Simulation summary

Ge, manganese in an interstitial position, in the +1 charge state with spin 2, roughly C_3v point symmetry, at the measured lattice by DFT-HSE06 -> summed spin population Σρ(Ge) 0.04 electrons, summed spin population Σρ(Mn) 3.96 electrons